Calculated properties

crystal & space group & case & functional & remark & result \\
\hline
CdI2-type hafnium(IV) sulfide & - & carbon at the sulfur position & r²SCAN+rVV10 & - & unpaired electrons (charge +2) 0.0; unpaired electrons (charge +1) 1; unpaired electrons (charge -2) 0.0; local moment on the C atom (charge +1, in its PAW sphere) 0.28 μB \\
gaseous Mo(C12H18)(CO)3 (C12H18 has SMILES Cc1c(C)c(C)c(C)c(C)c1C) & - & from the crystal with space group Pbca, 8 formula units per primitive cell, hypothetical packing copied from the Cr analogue & rev-vdW-DF2 & - & dipole moment 7.92 D; mean Mo-C bond length 2.239 Å \\
alpha-quartz SiO2 & P3221 & Be on Si's site, in its lowest form at each charge & HSE06 & the supercell may bias an open shell's anisotropy; not checked against measurements & transition level above the valence band top at a hydrostatic volume change of -1.5% (-1/-2) 3.454 eV; transition level above the valence band top at a hydrostatic volume change of +1.5% (-1/-2) 3.495 eV; transition level above the valence band top at -2% biaxial strain in the (001) plane (-1/-2) 3.400 eV; transition level above the valence band top at +2% biaxial strain in the (001) plane (-1/-2) 3.550 eV; transition level above the valence band top at -1% strain under uniaxial stress along [100] in the most favourable orientation (-1/-2) 3.478 eV; transition level above the valence band top at +1% strain under uniaxial stress along [100] in the most favourable orientation (-1/-2) 3.498 eV \\
InGaZnO$_{4}$ in a low-density amorphous state at 5.53 g/cm³ & - & O atom (bonded to 2 Ga and 2 Zn at 1.84 to 2.47 Å), defect-free, melt-quenched sample 3 & r²SCAN & such values missed their lab check; a learned potential made the glass & quadrupole coupling C_Q of ¹⁷O -4.14 MHz; field-gradient asymmetry η 0.87 \\
4-layer stack of InSe in AbbA BccB AbbA BccB stacking & - & site letters run upward through the stack, cations lowercase and anions uppercase & r²SCAN+rVV10 & not checked against measurements & mean electrostatic potential at layer 2's atoms minus layer 1's (from the bottom) 11.6 mV; electron transfer upward from layer 1 to layer 2 0.22 ×10¹² cm⁻²; mean electrostatic potential at layer 3's atoms minus layer 2's (from the bottom) 2.7 mV; electron transfer upward from layer 2 to layer 3 -0.36 ×10¹² cm⁻²; mean electrostatic potential at layer 4's atoms minus layer 3's (from the bottom) -15.8 mV; electron transfer upward from layer 3 to layer 4 0.45 ×10¹² cm⁻² \\
the gas-phase dissociation Ta(SH)4 → Ta(SH)3 + SH & - & - & CCSD(T)//ωB97X-D3(BJ) & not checked against measurements; a ground state's spin is unsure & bond dissociation energy at 0 K 3.62 eV \\
clean (0001) surface of Ru & - & reaction W(CO)6 → W(CO)5* + CO* (dissociative adsorption), 1.01 nm² slab cell & rev-vdW-DF2//r²SCAN+rVV10 & not checked against measurements & adsorption energy before reaction (negative if bound) -3.26 eV; reaction energy (from the separated reactants to the product) -3.66 eV; reaction energy (from the separated reactants to the product, at the best site found) -3.82 eV \\
complex formation equilibrium C$_{6}$H$_{5}$N$_{3}$ + [Cu(H$_{2}$O)$_{6}$]²⁺ ⇌ [Cu(C$_{6}$H$_{5}$N$_{3}$)(H$_{2}$O)$_{5}$]²⁺ + H$_{2}$O in aqueous medium & - & ligand, in any protonation state: benzotriazole & PBE0-D3(BJ)/SMD//B3LYP-D4 with no outer waters & the same calculation in ωB97M-V/SMD missed its lab check; the method's mean absolute error on like measurements is 8.8 log units; a structure keeps a stray imaginary mode & log10 of the binding constant at 25 °C 3.3 \\
gas-phase reaction Ru(EtCp)(dmpd) + H2 → Ru(dmpd)H + EtCpH & - & dmpd: 2,4-dimethylpentadienyl & r²SCAN-D4//PBE0-D3(BJ) & not checked against measurements; the saddle lies below the separated products; oxidative addition wasn't searched & activation enthalpy at 298 K (one step, from separated reactants) 171.2 kJ/mol \\
gamma-SrRh$_{2}$As$_{2}$ & - & r2SCAN-relaxed structure & LAK & - & mean Fermi velocity 5.33 ×10⁵ m/s \\
Si(ads) on the CrB-type LuSi(010) surface (Lu termination) & - & most stable termination, unreconstructed & RPBE + transition-state theory with r²SCAN vibrations & the same calculation in r2SCAN missed its lab check on pure metals' adatoms; this ideal face wouldn't be stable in equilibrium & log10 of the defect's own diffusion coefficient in cm²/s at 300 °C (along [001]) -11.9 \\
F-atom loss on electron ionization of gaseous ZrF$_{2}$(OH) (products: ZrF(OH)⁺ + F + 2 e⁻) & - & - & B2GP-PLYP-D3(BJ)//ωB97X-D3(BJ) & not checked against measurements & thermochemical threshold energy at 0 K 13.62 eV \\